Computed values

According to rev-vdW-DF2, adsorbed NH on Pt(111) (remark: this method missed its lab check) has a formation energy ΔEf with respect to gaseous NH₃ and H₂ of 0.19 eV.
According to rev-vdW-DF2, SiBrCl/C54-TiSi₂(131) (Si/Ti-terminated, axis convention a < b < c) (remark: this method missed its lab check; some starts fell apart, so it may be short-lived) has a formation energy referenced to gas-phase HCl, SiH₄, HBr and H₂ of -3.77 eV.
At the HSE06 (relaxed in HSE06) level, interstitial O in amorphous InGaZnO4 of low density (4.75 g/cm³) (at a site where it rests at charge 0 as a peroxide ion, with O bonded to Ga at 1.90 Å, Ga at 1.95 Å, and O bonded to Zn at 2.07 Å, In at 2.33 Å, Fermi level at the conduction band minimum, against ½O2) (remark: a learned potential made the glass; not checked against measurements, and a related check on crystals missed; one site in one model) shows an energy required to form the defect in charge state 0 of 1.01 eV, an energy required to form the defect in charge state -1 of 0.08 eV and an energy required to form the defect in charge state -2 of -1.18 eV.
According to r2SCAN, molecular N₂ trapped interstitially in an amorphous In/Ga/Zn oxide, In:Ga:Zn = 4:2:3 (at a site beside a void where it rests at charge 0 as an N2 molecule, with N bonded to Zn at 2.23 Å, and N bonded to Zn at 2.36 Å, Fermi level at the conduction band minimum, against N2 gas) (remark: a learned potential made the glass; not checked against measurements; without dispersion; one site in one model) has an energy required to form the defect in charge state 0 of 1.36 eV.
At the HSE06 (relaxed in HSE06) level, F on O's site in amorphous In-Ga-Zn oxide (In:Ga:Zn = 1:3:6) (at an O site originally bonded to Ga at 1.79 Å, Zn at 1.90 Å, Zn at 2.00 Å, Fermi level at the conduction band minimum, against ½F2 and ½O2) (remark: a learned potential made the glass; not checked against measurements; one site in one model; a lower form of another sort isn't counted) shows an energy required to form the defect in charge state +1 of -0.32 eV.
According to rev-vdW-DF2, iPr-amd adsorbed on Si-terminated CoSi2(111) (iPr-amd: N,N'-diisopropylacetamidinate) (remark: this method missed its lab check) has an E_form (ref. CH₄(g), NH₃(g), H₂(g)) of 5.25 eV.
At the HSE06 level, a Ga vacancy near the interface of Al2O3 on GaN(0001) (3.4 Å into the GaN from interface 1, the Ga face, (0001), of GaN against Al2O3, at a site bonded to 4 N, Fermi level at the VBM of GaN, against α-Ga) (remark: one site in one model; the defect moves or rebonds away from this site; includes a wider rearrangement of the stack; not converged with the cell's size; a hybrid's energy for a metal is a doubtful reference; not checked against measurements) shows a formation energy of the +4 charge state of 1.59 eV, a formation energy of the +3 charge state of 1.97 eV and a formation energy of the +2 charge state of 3.33 eV.
According to HISS, an O vacancy near the interface of monoclinic ZrO₂(001) on amorphous SiO₂ (4.9 Å into the amorphous SiO2 from interface 1, at a site bonded to 2 Si, Fermi level at the VBM of monoclinic ZrO2, against O2 molecules) (remark: one site in one model; not checked against measurements) has a formation energy of the +2 charge state of 1.62 eV, a formation energy of the +1 charge state of 4.26 eV and a formation energy of the 0 charge state of 6.10 eV.
At the HSE06 (relaxed in HSE06) level, the F_O defect in a-In-Ga-Zn-O with a cation ratio of In:Ga:Zn = 1:4:1 (oxygen position formerly bound to zinc at 1.96 and 1.98 Å, gallium at 2.02 Å and indium at 2.17 Å, Fermi level at the bottom of the conduction band, relative to half a molecule each of F₂ and O₂) (remark: a learned potential made the glass; not checked against measurements; one site in one model) shows an energy required to form the defect in charge state -1 of -0.03 eV.
At the DD-PBE0 level, amorphous indium zinc oxide (In:Zn = 1:2 in atomic ratio) with interstitial fluorine (fluoride site at q = -1, F–Zn bond lengths 2.02, 2.13 and 2.48 Å, EF at the CBM, referenced to ½F₂) (remark: a learned potential made the glass; not checked against measurements; one site in one model) shows an energy required to form the defect in charge state -1 of -3.29 eV.
According to HSE06, amorphous gallium zinc oxide (Ga:Zn = 1:5 in atomic ratio) with interstitial oxygen (at a site where it rests at charge 0 as a peroxide ion, with O bonded to Zn at 2.01 Å, Zn at 2.05 Å, Zn at 2.08 Å, and O bonded to Zn at 2.00 Å, Zn at 2.14 Å, Fermi level at the conduction band minimum, against ½O2) (remark: a learned potential made the glass; not checked against measurements, and a related check on crystals missed; one site in one model; includes a lasting rearrangement of the glass) has an energy required to form the defect in charge state -2 of -1.56 eV.
According to r2SCAN+rVV10//rev-vdW-DF2, adsorbed CH₂CNHCH on Ru(0001) (remark: the same calculation in rev-vdW-DF2 missed its lab check) has an E_form (ref. CH₄(g), NH₃(g), H₂(g)) of 3.00 eV.
According to r2SCAN, nitrogen substituting for oxygen in amorphous gallium zinc oxide with Ga:Zn = 1:1 (O site originally coordinated by Ga (1.80 Å) and two Zn (1.85, 1.96 Å), EF at the CBM, referenced to ½N₂ and ½O₂) (remark: a learned potential made the glass; not checked against measurements, and a related check on crystals missed; one site in one model) has an energy required to form the defect in charge state +1 of 5.86 eV and an energy required to form the defect in charge state -1 of 3.85 eV.
At the rev-vdW-DF2 level, atomic O coadsorbed with 12.5 preadsorbed CO per nm² on Mo(110) (slab area 1.12 × 10⁻¹⁴ cm² per cell) (remark: this method missed its lab check on clean surfaces) shows a formation energy ΔEf with respect to gaseous H₂O and H₂ of -0.95 eV and a coverage-induced change in adsorption energy from the clean surface (positive if weaker) of 0.88 eV.
At the r2SCAN+rVV10//rev-vdW-DF2 level, CH₃CHCH adsorbed on the Ni/Si-terminated NiSi(111) surface (remark: the same calculation in rev-vdW-DF2 missed its lab check) shows a formation energy ΔEf with respect to gaseous CH₄ and H₂ of 1.50 eV.
According to optB88-vdW//rev-vdW-DF2, CH3C(C)CH2 adsorbed on Ni(111) (remark: the same calculation in rev-vdW-DF2 missed its lab check) has a formation energy ΔEf with respect to gaseous CH₄ and H₂ of 3.56 eV.
According to rev-vdW-DF2, SiH₂Cl on Si-terminated tetragonal MoSi₂(112) with 12.1 preadsorbed O atoms per nm² (slab area 1.24 × 10⁻¹⁴ cm² per cell) (remark: this method missed its lab check on clean surfaces; the surface itself rearranges; the layer has a lower arrangement that the search missed; may include a further rebuilding of the surface) has an E_form (ref. SiH₄(g), HCl(g), H₂(g)) of -1.11 eV.
At the HSE06 (relaxed in HSE06) level, the F_O defect in a-In-Ga-Zn-O with a cation ratio of In:Ga:Zn = 1:1:2 (O site originally coordinated by Ga (1.82 Å) and two Zn (1.96, 1.97 Å), EF at the CBM, referenced to ½F₂ and ½O₂) (remark: a learned potential made the glass; not checked against measurements; one site in one model) shows an energy required to form the defect in charge state +1 of -0.62 eV and an energy required to form the defect in charge state -1 of 1.25 eV.
According to rev-vdW-DF2, Al(N(CH3)2)3I adsorbed on Al-terminated γ-TiAl(110) (remark: this method missed its lab check) has a formation energy E_f with respect to solid aluminum and gaseous CH₄, NH₃, HI and H₂ of 0.96 eV.
At the RPBE//rev-vdW-DF2 level, HCO adsorbed on Si-terminated PtSi(011) (axes b < a < c) (remark: the same calculation in rev-vdW-DF2 missed its lab check) shows an E_form (ref. CH₄(g), H₂O(g), H₂(g)) of 2.03 eV.
At the RPBE//rev-vdW-DF2 level, CHCHCHCCH adsorbed on Si-terminated IrSi(011) (axes b < a < c) (remark: the same calculation in rev-vdW-DF2 missed its lab check) shows a formation energy ΔEf with respect to gaseous CH₄ and H₂ of 7.34 eV.
At the r2SCAN level, an isolated Ir adatom on an (111)-oriented fcc Ir surface (unreconstructed surface) (remark: not checked against measurements; uses lower magnetic states in which it wasn't relaxed) shows a formation energy relative to the bulk of 1.84 eV.
According to HSE06 (relaxed in HSE06), O interstitial in amorphous In-Ga-Zn-O (In:Ga:Zn = 5:1:3) (mean over sites, EF = Ec, versus ½O₂) (remark: a learned potential made the glass; not checked against measurements, and a related check on crystals missed) has an energy required to form the defect in charge state 0 of 0.87 eV, an energy required to form the defect in charge state -1 of 0.46 eV and an energy required to form the defect in charge state -2 of -0.60 eV.
At the HSE06 level, interstitial O near the interface of amorphous SiO2 on amorphous InGaZnO4 (1.1 Å into the amorphous InGaZnO4 from interface 2, bonded to 3 In at charge +2, bonded to 1 Ga + 2 Zn at charge -2, Fermi level at the VBM of amorphous InGaZnO4, against O2 molecules) (remark: one site in one model; the defect moves or rebonds away from this site; not checked against measurements) shows a formation energy of the +1 charge state of -0.33 eV and a formation energy of the 0 charge state of 0.85 eV.